Simulation summary

Ba2CrRuO6 (Fm-3m); r²SCAN; net magnetic moment 0.00 μB/atom
BiFe12O19 (Cmcm); r2SCAN+U; net magnetic moment 0.59 μB/atom
CuZrO3 (Pnma); r²SCAN; net magnetic moment 0.00 μB/atom
Mg4TaN4 (R-3m); r²SCAN; net magnetic moment 0.00 μB/atom